{"compound": "MoRhPdPt", "space_group": "P4mm, no. 99", "method": "DFT (r2SCAN)", "interband ε2 (0.5 eV)": 107, "interband ε2 (0.75 eV)": 73, "interband ε2 (1 eV)": 50, "interband ε2 (1.25 eV)": 44, "interband ε2 (1.5 eV)": 37, "interband ε2 (2 eV)": 36}
{"compound": "WPt₉Cu₂", "space_group": "P4/mmm, no. 123", "method": "DFT (r2SCAN)", "interband ε2 (3 eV)": 18, "interband ε2 (5 eV)": 6.1}
{"compound": "ScZnAl₂", "space_group": "Ama2, no. 40", "method": "DFT (r2SCAN)", "interband ε2 (0.5 eV)": 54, "interband ε2 (0.75 eV)": 40, "interband ε2 (1 eV)": 38, "interband ε2 (1.25 eV)": 30, "interband ε2 (1.5 eV)": 27, "interband ε2 (2 eV)": 27}
{"compound": "Mg4In5Sn", "space_group": "P4/mmm", "method": "DFT (r2SCAN)", "interband ε2 (0.5 eV)": 124, "interband ε2 (0.75 eV)": 66, "interband ε2 (1 eV)": 73, "interband ε2 (1.25 eV)": 54, "interband ε2 (1.5 eV)": 39, "interband ε2 (2 eV)": 14}
{"compound": "CaMg7Ni5", "space_group": "Imm2", "method": "DFT (r2SCAN)", "interband ε2 (3 eV)": 13, "interband ε2 (5 eV)": 3.5}
{"compound": "SrCu₄AsP₂", "space_group": "P4/mmm, no. 123", "method": "DFT (r2SCAN)", "interband ε2 (3 eV)": 14, "interband ε2 (5 eV)": 8.7}
{"compound": "Sc₂Ru₅AlSi₂", "space_group": "P4/mbm, no. 127", "method": "DFT (r2SCAN)", "interband ε2 (3 eV)": 17, "interband ε2 (5 eV)": 9.3}
{"compound": "Ag₅Au", "space_group": "Cmmm, no. 65", "method": "DFT (r2SCAN)", "interband ε2 (0.5 eV)": 68, "interband ε2 (0.75 eV)": 14, "interband ε2 (1 eV)": 5.6, "interband ε2 (1.25 eV)": 2.8, "interband ε2 (1.5 eV)": 1.6, "interband ε2 (2 eV)": 0.67}
{"compound": "Ba₂Pd₆ZnB", "space_group": "R3̄m, no. 166", "method": "DFT (r2SCAN)", "interband ε2 (0.5 eV)": 16, "interband ε2 (0.75 eV)": 17, "interband ε2 (1 eV)": 23, "interband ε2 (1.25 eV)": 22, "interband ε2 (1.5 eV)": 19, "interband ε2 (2 eV)": 25}
{"compound": "YScCuAl", "space_group": "F4̄3m, no. 216", "method": "DFT (r2SCAN)", "interband ε2 (3 eV)": 11, "interband ε2 (5 eV)": 6.4}
{"compound": "Ta₄InC₃", "space_group": "P6₃/mmc, no. 194", "method": "DFT (r2SCAN)", "interband ε2 (3 eV)": 16, "interband ε2 (5 eV)": 10}
{"compound": "LaAu2Ga", "space_group": "P63/mmc", "method": "DFT (r2SCAN)", "interband ε2 (3 eV)": 9.8, "interband ε2 (5 eV)": 7.3}
{"compound": "Mg5Zr", "space_group": "P-1", "method": "DFT (r2SCAN)", "interband ε2 (0.5 eV)": 80, "interband ε2 (0.75 eV)": 63, "interband ε2 (1 eV)": 46, "interband ε2 (1.25 eV)": 38, "interband ε2 (1.5 eV)": 27, "interband ε2 (2 eV)": 22}
{"compound": "Sr₆Pd₂Au", "space_group": "P3̄1m, no. 162", "method": "DFT (r2SCAN)", "interband ε2 (0.5 eV)": 48, "interband ε2 (0.75 eV)": 39, "interband ε2 (1 eV)": 30, "interband ε2 (1.25 eV)": 22, "interband ε2 (1.5 eV)": 19, "interband ε2 (2 eV)": 8.8}
{"compound": "Ba2Zn2Al", "space_group": "C2/m", "method": "DFT (r2SCAN)", "interband ε2 (3 eV)": 8.9, "interband ε2 (5 eV)": 3.8}
{"compound": "YSc₂Pd₄In", "space_group": "R3̄m, no. 166", "method": "DFT (r2SCAN)", "interband ε2 (3 eV)": 6.6, "interband ε2 (5 eV)": 13}